Computed values

HSE06 gives Li2MgSiTe3Se (space group Cm) a calculated minimum direct band gap of 2.21 eV and a calculated SOC-corrected band gap of 2.13 eV.

HSE06 predicts that Rb2Ge2Se5 (space group I-42m) has a calculated minimum direct band gap of 2.52 eV.